[r2SCAN+rVV10] copper zinc indium selenide (CuZn2InSe4) [#121]: calculated Kane energy at the minimum direct band gap = 4.82 eV
[r2SCAN+rVV10] magnesium mercury zinc sulfide (Mg2HgZnS4) [#121]: calculated Kane energy at the minimum direct band gap = 5.66 eV
[DFT (r2SCAN)] GaGeO3 [#162], gap: HSE06, wavelength: 220, thickness: 500: calculated Kane energy at the minimum direct band gap = 3.84 eV
[r2SCAN+rVV10] Cu2B2SeS3 [#5], gap: HSE06, wavelength: 589, thickness: 500: calculated Kane energy at the minimum direct band gap = 0.01 eV
[r2SCAN+U] strontium nickel oxide (SrNi4O8) [#166]: calculated Kane energy at the minimum direct band gap = 0.00 eV, calculated offset of the absorption edge above Eg = 0.71 eV, Δn at 589 nm = 1.613, refractive index at 589 nm = 3.61
[DFT (r2SCAN)] chalcopyrite InGaP2 [I-42d], gap: HSE06, wavelength: 589, thickness: 500: calculated Kane energy at the minimum direct band gap = 7.53 eV
[r2SCAN+U] FeO [C2/c], gap: HSE06, wavelength: 496, thickness: 200: calculated Kane energy at the minimum direct band gap = 0.00 eV
[DFT (r2SCAN)] Cd3Te2S [#156]: calculated Kane energy at the minimum direct band gap = 2.35 eV
[DFT (r2SCAN)] thallium actinium oxide (TlAc3O6) [#36]: calculated Kane energy at the minimum direct band gap = 0.20 eV
[DFT (r2SCAN)] Zn2PN3 [Cmc21]: calculated Kane energy at the minimum direct band gap = 2.28 eV
[DFT (r2SCAN)] SrPbGeO4 [#19]: calculated Kane energy at the minimum direct band gap = 1.26 eV
[DFT (r2SCAN)] CuBe2GaSe4 [I-4]: calculated Kane energy at the minimum direct band gap = 2.03 eV
[DFT (r2SCAN)] Ruddlesden-Popper Ba2SnO4 [I4/mmm], gap: HSE06, wavelength: 589, thickness: 500: calculated Kane energy at the minimum direct band gap = 2.33 eV
[DFT (r2SCAN)] pyrochlore Y2Ge2O7 [Fd-3m]: calculated Kane energy at the minimum direct band gap = 0.00 eV
[DFT (r2SCAN)] chalcopyrite lithium aluminum telluride: calculated Kane energy at the minimum direct band gap = 0.00 eV
[DFT (r2SCAN)] Ga4GeSb2Se [#82]: calculated Kane energy at the minimum direct band gap = 9.11 eV
[DFT (r2SCAN)] rutile SnO2 [P42/mnm], gap: G0W0, wavelength: 589, thickness: 500: calculated Kane energy at the minimum direct band gap = 0.00 eV
[r2SCAN+rVV10] Cu6Zn3As4S12 [#1]: calculated Kane energy at the minimum direct band gap = 1.90 eV
[DFT (r2SCAN)] Ga2TeSe2 [#109]: calculated Kane energy at the minimum direct band gap = 0.15 eV
[DFT (r2SCAN)] magnesium scandium selenide spinel, gap: HSE06, wavelength: 589, thickness: 500: calculated Kane energy at the minimum direct band gap = 0.07 eV
[r2SCAN+U] magnesium vanadium oxide (MgVO3) [#63]: calculated Kane energy at the minimum direct band gap = 0.00 eV, calculated offset of the absorption edge above Eg = 0.12 eV, Δn at 589 nm = 0.277, refractive index at 589 nm = 1.98
[r2SCAN+U] γ-iron orthosilicate: calculated Kane energy at the minimum direct band gap = 0.00 eV, calculated offset of the absorption edge above Eg = 0.10 eV, Δn at 589 nm = 0.043, refractive index at 589 nm = 2.03; vs lab value: Fe2SiO4 (fayalite, Pnma): size of the birefringence = 0.051 (at 589 nm), refractive index = 1.86 (at 589 nm, anisotropic crystal)
[DFT (r2SCAN)] CaTe3O8 [#15], gap: HSE06, wavelength: 589, thickness: 500: calculated Kane energy at the minimum direct band gap = 0.00 eV
[DFT (r2SCAN)] CdZn3Se4 [P-43m]: calculated Kane energy at the minimum direct band gap = 11.64 eV
[r2SCAN+rVV10] gallium selenide (Ga2Se5) [#87], gap: HSE06, wavelength: 589, thickness: 500: calculated Kane energy at the minimum direct band gap = 2.19 eV
[DFT (r2SCAN)] A-type lanthana: calculated Kane energy at the minimum direct band gap = 0.10 eV
[DFT (r2SCAN)] Sb5O7I [#34]: calculated Kane energy at the minimum direct band gap = 0.27 eV
[DFT (r2SCAN)] Cu2BeGeTe4 [I-4]: calculated Kane energy at the minimum direct band gap = 1.71 eV
[r2SCAN+rVV10] Ag2BeSiS4 [#82], gap: G0W0, wavelength: 248, thickness: 500: calculated Kane energy at the minimum direct band gap = 1.96 eV
[DFT (r2SCAN)] In8SiO14 [#26]: calculated Kane energy at the minimum direct band gap = 0.04 eV
[DFT (r2SCAN)] strontium zinc oxide (SrZn7O8) [#156], gap: HSE06, wavelength: 532, thickness: 500: calculated Kane energy at the minimum direct band gap = 4.80 eV
[r2SCAN+U] copper magnesium oxide (Cu3Mg2O5) [#65]: calculated Kane energy at the minimum direct band gap = 0.00 eV, calculated offset of the absorption edge above Eg = 0.46 eV, Δn at 589 nm = 2.781, refractive index at 589 nm = 3.56